Simulation summary

| crystal | theory | remark | theoretical Eg (without band tails) [eV] |
|---|---|---|---|
| amorphous Ga6Ge38Se23S33 (at.%) | HSE | a learned potential made the glass | 2.251 |
| amorphous As19Ge6Se75 | HSE | a learned potential made the glass | 2.198 |